Formula  Space group  Method  Result
MgSi3  P21/c  DFT-r2SCAN  energy of formation 0.00 eV/atom
Cu3FeO6  Ibca  r²SCAN+U  volume 10.0 Å³/atom
Sr$_{4}$O$_{2}$(SO$_{4}$)S  P2$_{1}$, #4  DFT-r2SCAN  net moment 0.00 μB/atom
Cu$_{4}$TaO$_{4}$  P1, #1  DFT-r2SCAN  volume 12.9 Å³/atom